A (10-10) film of Zr3C2N (about 8 Å thick ({211} on the underlying cubic axes), with Si for the outermost C) was studied in WC, where its work function equals 4.34 eV.
Within EAM (force field), Ta5Ni8 (R-3m) is found to have an elastic constant C11 of 208.7 GPa, an elastic constant C12 of 126.3 GPa, an elastic constant C13 of 93.61 GPa, an elastic constant C33 of 213.3 GPa and an elastic constant C44 of -55.92 GPa.
Cr on the Ga site (CrGa) in alpha-AgGaO₂ (R3̄m, #166) (14.3% Cr) was studied in AM05+U, where its net spin moment of the cell equals 3 μB and its largest spin moment on one atom equals 3.039 μB.
Within DFT (PBEsol), neutral antisite Sb on the Ni sublattice (SbNi) in half-Heusler TmNiSb (24-atom cell) (remark: doubtful) is found to have a net spin moment of the cell of 11.79 μB.
monoclinic Ti₄Co₃Pt (C2/m, #12) was studied in optPBE-vdW, where its net moment equals 0.06 μB/atom.
Within r2SCAN+D3(BJ)+SOC, triclinic SrMo₆PS₇ (P1, #1) (close pair) (remark: doubtful: it includes the strain energy of another functional's geometry) is found to have an interaction energy of the pair (negative for attraction) of -1.005 eV.
Within r2SCAN meta-GGA, WMoCr (P4/nmm) is found to have a volume of 14.4 Å³/atom.
Within MACE-MPA-0 (machine-learned potential), orthorhombic CoGa₂ (Fddd, #70) is found to have an energy of formation of -0.27 eV/atom.
Within WC, Bi on the Hf site (BiHf) in rhombohedral CaLa₂HfO₆ (R3, #146) (1 in 4) is found to have a net spin moment of the cell of 1 μB and a largest spin moment on one atom of 0.177 μB.
A sheet of VPt3S3Se5 (Cm) (2 layers) was studied in HSE06+D3(BJ), where its largest spin moment on one atom equals 1.234 μB.
Within r2SCAN meta-GGA, the (101̄1) surface plane of rhombohedral TaMo₆ (R3̄m, #166) (7.6 Å film) is found to have a density of states within about 0.2 eV of the Fermi level of 0.884 states/eV per atom.
Within r2SCAN meta-GGA, orthorhombic Mg₆Sc₁₁MnSi₁₂ (Amm2, #38) is found to have a lattice constant a of 11.72 Å, a lattice constant b of 9.739 Å and a lattice constant c of 9.693 Å.
monoclinic Bi₆Se₄S₂Te₃ (Cm, #8) was studied in PET-OMat-S+D3(BJ) (machine-learned potential), where its energy of formation equals -0.32 eV/atom.
Within HSE06 hybrid DFT, Ga8Al3 (C2/m) is found to have a theoretical band gap of 0.00 eV.
Within r2SCAN+D4, B1 MgSe is found to have a theoretical widest gap near the Fermi level of 2.498 eV and a theoretical gap between filled and empty levels of 2.498 eV. When MgSe (zinc blende, F-43m) is measured, the band gap is 4.05 eV (300 K).
Within r2SCAN meta-GGA, tetragonal Cs₄RuO₄ (I4/m, #87) (remark: not the ground state) is found to have a lattice constant a of 8.631 Å and a lattice constant c of 5.945 Å.
Ge on the Pb site (GePb) in alpha-PbO₂ (1 in 8) was studied in optB88-vdW (remark: doubtful: it includes the strain energy of another functional's geometry), where its substitution energy equals -1.75 eV.
A neutral Rb vacancy (VRb) (14-fold site) in monoclinic Rb₃As₂ (C2/c, #15) (30-atom cell) was studied in r2SCAN meta-GGA, where its density of states within about 0.4 eV of the Fermi level equals 0.898 states/eV per atom.
Within r2SCAN meta-GGA, tetragonal Pd₃NiCu₂ (P4/mmm, #123) is found to have a density of states within about 0.2 eV of the Fermi level of 0.572 states/eV per atom, a spin polarisation near the Fermi level of -61.63 % and a largest spin moment on one atom of 1.038 μB.
Within PET-OMAD-S (machine-learned potential), a neutral N vacancy (VN) (next to 1 Mo and 3 W) in trigonal WMo₂AlN₄ (P3m1, #156) (32-atom cell, from the pure elements) is found to have a defect formation energy of 1.41 eV.
Within r2SCAN+rVV10, Ge on the Ga site (GeGa) (site 2 of 2) in orthorhombic InGaSe₂ (Pmm2, #25) (1 in 8) (remark: doubtful: it includes the strain energy of another functional's geometry) is found to have a substitution energy of 1.73 eV.
Within HSE06 hybrid DFT, tetragonal Sr₃TiO₅ (I4/mcm, #140) is found to have a lattice constant a of 6.913 Å and a lattice constant c of 11.44 Å.
The (100) surface plane of tetragonal Cs₂CuMnCl₆ (I4/mmm, #139) (7.2 Å film) was studied in r2SCAN+rVV10, where its electron affinity equals 5.48 eV.
Within r2SCAN meta-GGA, orthorhombic InGaAsSb (P222₁, #17) is found to have a lattice constant a of 6.117 Å, a lattice constant b of 6.159 Å, a lattice constant c of 6.095 Å, a density of 5.514 g/cm³, a mean distance to the nearest neighbour of 2.591 Å and a shortest distance between two atoms of 2.522 Å.